* near-interface H interstitial in the m-HfO₂(001)/a-SiO₂ stack, 0.5 Å into the amorphous SiO2 from interface 1, bonded to 1 O at charge +1, bonded to 2 Hf at charge -1, Fermi level at the VBM of monoclinic HfO2, against H2 molecules: hybrid DFT (HSE06) (remark: one site in one model; not checked against measurements) formation energy of the +1 charge state -3.78 eV
* gaseous TaH2F2, name: difluorodihydridotantalum: ωB97M-V//ωB97X-D3(BJ) energy change on structural relaxation of the cation after vertical ionization -0.36 eV
* 1,3-cyclohexadiene/Ir(211) adsorption system, chd: 1,3-cyclohexadiene: optB88-vdW//rev-vdW-DF2 (remark: the same calculation in rev-vdW-DF2 missed its lab check on binding energies) adsorption free energy in the harmonic approximation at 200 °C and 10 Pa -1.91 eV, adsorption free energy in the harmonic approximation at 300 °C and 10 Pa -1.63 eV, adsorption free energy in the harmonic approximation at 400 °C and 10 Pa -1.35 eV
* initially clean Ge(100)-p(2×2) with buckled dimers after adsorption of 7.8 H atoms per nm², removal of one surface atom as GeH4(g), 1.28 nm^2 surface supercell: rev-vdW-DF2//r2SCAN+rVV10 (remark: not checked against measurements; a rebuilt layer, which a real surface needn't reach; an upper bound) energy cost of removal at the easiest site found, with any ligands abstracted from the surface 2.89 eV
* H elimination from adsorbed cyclo[C(CH₂CH₃)CH₂CH₂CH₂CH₂] to adsorbed cyclo[C(CH₂CH₃)CH₂CH₂CH₂CH] plus adsorbed H on the Si-terminated CoSi₂(111) surface: optB88-vdW//rev-vdW-DF2 (remark: not checked against measurements) ΔE of reaction with adsorbates at infinite separation 0.31 eV
* bare bixbyite In₂O₃(111) surface, reaction InCl3(CO)* + 3 H* (on O) → In vacancy holding 3 H + InCl3(CO)(g) at a top In atom (originally bonded to 5 O), 1.78 nm^2 surface supercell: rev-vdW-DF2//r2SCAN+rVV10 (remark: not checked against measurements; a state may be metastable; the last uptake includes an O atom's return to its site) energy required for desorption of the etch product 2.07 eV
* an adlayer of atomic Br on Mo(321), 1.11 nm² cell: rev-vdW-DF2 (remark: a forced packing, past saturation) Φ at 12.6 adsorbates per nm² 5.53 eV, mean net charge per adsorbate from Bader analysis, coverage 12.6 per nm² -0.41 e
* restructured clean m-HfO₂(001) after adsorption of 8.5 HCl molecules per nm², removal of one surface atom as HfCl4(g), 1.05 nm^2 surface supercell: rev-vdW-DF2//r2SCAN+rVV10 (remark: not checked against measurements; a rebuilt layer, which a real surface needn't reach; an upper bound) energy cost of removal at the easiest site found, with any ligands abstracted from the surface 2.63 eV